First-principles data

## Co1 Fe1 in Pm-3m, No. 221, under uniaxial tension along [110], all other stress components relaxed
PBEsol results
net magnetic moment M per 2-atom cell at tensile strain ε = 0%: 4.46 μ_B
net magnetic moment M per 2-atom cell at tensile strain ε = 1%: 4.47 μ_B
net magnetic moment M per 2-atom cell at tensile strain ε = 2.5%: 4.47 μ_B
net magnetic moment M per 2-atom cell at tensile strain ε = 5%: 4.47 μ_B
net magnetic moment M per 2-atom cell at tensile strain ε = 7.5%: 4.46 μ_B
net magnetic moment M per 2-atom cell at tensile strain ε = 10%: 4.46 μ_B

## Al1 N1 in P63mc, No. 186, ordered substitutional alloy with Te occupying 1/8 of the N sites, wurtzite, charge-neutral Al8N7Te supercell, space group P3m1, uniaxial tension along [0001], other stress components relaxed
r2SCAN results
remark: the structure may change to another form before the highest stress
net magnetic moment M per 16-atom cell at tensile strain ε = 19.6%: 1 μ_B
net magnetic moment M per 16-atom cell at tensile strain ε = 20%: 1 μ_B
net magnetic moment M per 16-atom cell at tensile strain ε = 20.6%: 1 μ_B
net magnetic moment M per 16-atom cell at tensile strain ε = 21.2%: 1 μ_B
net magnetic moment M per 16-atom cell at tensile strain ε = 22.5%: 1 μ_B

## Al1 Ni3 in Pm-3m, No. 221, L1_2 structure, uniaxial tension along [100], all other stress components relaxed
PBEsol results
remark: past the first instability in PBEsol
net magnetic moment M per 4-atom cell at tensile strain ε = 27.5%: 0.30 μ_B
net magnetic moment M per 4-atom cell at tensile strain ε = 30%: 0.34 μ_B
net magnetic moment M per 4-atom cell at tensile strain ε = 32.5%: 0.39 μ_B
net magnetic moment M per 4-atom cell at tensile strain ε = 35%: 0.45 μ_B
net magnetic moment M per 4-atom cell at tensile strain ε = 37.5%: 0.55 μ_B
net magnetic moment M per 4-atom cell at tensile strain ε = 40%: 0.67 μ_B

## Co in P63/mmc, No. 194, shear plane (0001), shear direction [1-100], constant isotropic confining pressure 4 GPa, all other stresses relaxed, stress and strain zeroed after pressurization
PBEsol results
net magnetic moment of the 2-atom cell under a shear strain of 10.5%: 3.15 μ_B
net magnetic moment of the 2-atom cell under a shear strain of 14%: 3.2 μ_B